r2SCAN gives a random alloy of Mo0.5W0.5B [Cmcm] a heat of formation of -0.45 eV/atom.

HSE06 gives a missing O atom paired with Zn replacing Ga in β-Ga<sub>2</sub>O<sub>3</sub> [C2/m] a total magnetic moment in charge state +1 of 0 Bohr magnetons and a total magnetic moment in charge state -1 of 0 Bohr magnetons.